Computed values

Within r2SCAN+rVV10, antiperovskite La3PbC(211) surface is found to have an E_vac − EF of 2.6 eV.
Zr5Pb3Si(10-10) surface [No. 193] was studied in r²SCAN, where its E_vac − EF equals 4.2 eV.
The (0001) surface of Nb2VC2 [R-3m] was studied in r²SCAN, where its E_vac − EF equals 4.6 eV.
Within r²SCAN, ScAg2Cd(111) surface [No. 225] is found to have an E_vac − EF of 4.2 eV.